Simulation summary

Task: estimate the DFT-PBEsol result for the (10-10) surface of L11 NiCu in R-3m (3.6 Å film).
Answer: average nearest-neighbor distance ⟨dNN⟩ 2.383 Å, geometric slab thickness excluding atomic radii 2.516 Å and shortest interatomic contact 2.317 Å

Task: estimate the DFT-PBEsol result for the (100) surface of orthorhombic TiVO4 in Pmn2_1 (5.6-Å-thick slab).
Answer: average nearest-neighbor distance ⟨dNN⟩ 1.768 Å, geometric slab thickness excluding atomic radii 4.995 Å and shortest interatomic contact 1.738 Å

Q: What does PBE+D3(BJ) give for a two-dimensional (2D) nanosheet of monoclinic ordered Sb2Se0.5Te2.5 in Cm (1L)?
A: The average nearest-neighbor distance ⟨dNN⟩ is 2.955 Å, the separation of the outermost nuclei along the surface normal is 7.482 Å, the lattice parameter a is 4.195 Å and the cell parameter along the b axis is 7.274 Å.

Task: estimate the DFT-PBEsol result for the (10-11) surface of rhombohedral As3P in R-3m (10.8-Å-thick slab).
Answer: average nearest-neighbor distance ⟨dNN⟩ 2.402 Å, geometric slab thickness excluding atomic radii 7.901 Å and shortest interatomic contact 2.372 Å

Task: estimate the DFT-PBEsol result for the (11-20) surface of rhombohedral AgAl in R-3m (8.8-Å-thick slab).
Answer: average nearest-neighbor distance ⟨dNN⟩ 2.719 Å, geometric slab thickness excluding atomic radii 7.222 Å and shortest interatomic contact 2.688 Å

Q: What does DFT-PBEsol give for the (010) surface of monoclinic PtNiGe2 in P2_1/m (3.6-Å-thick slab)?
A: The average nearest-neighbor distance ⟨dNN⟩ is 2.413 Å, the geometric slab thickness excluding atomic radii is 2.729 Å and the shortest interatomic contact is 2.383 Å.

Q: What does DFT-PBEsol give for the (11-20) surface of GaAlNP in P3m1 (3.5 Å film)?
A: The average nearest-neighbor distance ⟨dNN⟩ is 1.919 Å, the geometric slab thickness excluding atomic radii is 2.778 Å and the shortest interatomic contact is 1.775 Å.

Q: What does DFT-r2SCAN give for the (11-20) surface of NbP in P-6m2 (9.9 Å film)?
A: The average nearest-neighbor distance ⟨dNN⟩ is 2.497 Å, the geometric slab thickness excluding atomic radii is 8.316 Å and the shortest interatomic contact is 2.444 Å.

Q: What does DFT-PBE give for the (110) surface of cubic TiTaRe2 in Fm-3m (6.7-Å-thick slab)?
A: The average nearest-neighbor distance ⟨dNN⟩ is 2.690 Å, the geometric slab thickness excluding atomic radii is 4.489 Å and the shortest interatomic contact is 2.665 Å.

Task: estimate the DFT-PBEsol result for the (010) surface of monoclinic ordered Ta0.5Nb0.5P2 in Cm (8.1-Å-thick slab).
Answer: average nearest-neighbor distance ⟨dNN⟩ 2.395 Å, geometric slab thickness excluding atomic radii 6.552 Å and shortest interatomic contact 2.165 Å

Q: What does DFT-PBEsol give for the (11-20) surface of trigonal PbSbAsO6 in P312 (5.1-Å-thick slab)?
A: The average nearest-neighbor distance ⟨dNN⟩ is 1.870 Å, the geometric slab thickness excluding atomic radii is 4.145 Å and the shortest interatomic contact is 1.675 Å.

Q: What does DFT-r2SCAN give for the (10-10) surface of wurtzite mercury telluride (8.0-Å-thick slab)?
A: The average nearest-neighbor distance ⟨dNN⟩ is 2.774 Å, the geometric slab thickness excluding atomic radii is 5.803 Å and the shortest interatomic contact is 2.733 Å.

Task: estimate the DFT-PBE result for the (010) surface of monoclinic ordered Mg0.25Zn0.75O in Cm (6.6-Å-thick slab).
Answer: average nearest-neighbor distance ⟨dNN⟩ 1.927 Å, geometric slab thickness excluding atomic radii 5.039 Å and shortest interatomic contact 1.885 Å

Q: What does DFT-PBE give for the (11-20) surface of Ni2Al5 in R-3m (4.3 Å film)?
A: The average nearest-neighbor distance ⟨dNN⟩ is 2.491 Å, the geometric slab thickness excluding atomic radii is 2.947 Å and the shortest interatomic contact is 2.396 Å.

Q: What does DFT-PBEsol give for the (11-20) surface of rhombohedral ordered SnSe0.5Te0.5 in R-3m (8.7-Å-thick slab)?
A: The average nearest-neighbor distance ⟨dNN⟩ is 2.823 Å, the geometric slab thickness excluding atomic radii is 6.644 Å and the shortest interatomic contact is 2.772 Å.

Task: estimate the DFT-PBE result for the (0001) surface of LiIn2 in P-3m1 (7.2 Å film).
Answer: average nearest-neighbor distance ⟨dNN⟩ 3.094 Å, geometric slab thickness excluding atomic radii 4.847 Å and shortest interatomic contact 3.094 Å

Task: estimate the DFT-PBE result for the (111) surface of fluorite-type CoSi2 in Fm-3m (9.3 Å film).
Answer: average nearest-neighbor distance ⟨dNN⟩ 2.307 Å, geometric slab thickness excluding atomic radii 7.667 Å and shortest interatomic contact 2.292 Å

Q: What does DFT-PBEsol give for the (110) surface of monoclinic ordered W0.4Mo0.6 in C2/m (12.6-Å-thick slab)?
A: The average nearest-neighbor distance ⟨dNN⟩ is 2.621 Å, the geometric slab thickness excluding atomic radii is 11.35 Å and the shortest interatomic contact is 2.506 Å.

Q: What does DFT-PBEsol give for the (100) surface of tetragonal TaVN in P4/nmm (4.6-Å-thick slab)?
A: The average nearest-neighbor distance ⟨dNN⟩ is 2.003 Å, the geometric slab thickness excluding atomic radii is 3.113 Å and the shortest interatomic contact is 1.917 Å.

Q: What does DFT-PBE give for the (010) surface of orthorhombic Lu2In3N5 in Immm (9.5-Å-thick slab)?
A: The average nearest-neighbor distance ⟨dNN⟩ is 2.320 Å, the geometric slab thickness excluding atomic radii is 7.165 Å and the shortest interatomic contact is 2.245 Å.

Q: What does DFT-PBE give for the (100) surface of Au9HgSn2 in C2 (8.8 Å film)?
A: The average nearest-neighbor distance ⟨dNN⟩ is 2.803 Å, the geometric slab thickness excluding atomic radii is 8.084 Å and the shortest interatomic contact is 2.727 Å.

Q: What does DFT-r2SCAN give for the (100) surface of löllingite (iron diarsenide) (7.9-Å-thick slab)?
A: The average nearest-neighbor distance ⟨dNN⟩ is 2.292 Å, the geometric slab thickness excluding atomic radii is 7.202 Å and the shortest interatomic contact is 2.252 Å.

Q: What does DFT-r2SCAN give for the (001) surface of MgGeO2 in Pnma (15.1 Å film)?
A: The average nearest-neighbor distance ⟨dNN⟩ is 1.895 Å, the geometric slab thickness excluding atomic radii is 13.75 Å and the shortest interatomic contact is 1.824 Å.

Task: estimate the DFT-PBEsol result for the (110) surface of face-centered cubic rhodium (10.7-Å-thick slab).
Answer: average nearest-neighbor distance ⟨dNN⟩ 2.592 Å, geometric slab thickness excluding atomic radii 9.115 Å and shortest interatomic contact 2.566 Å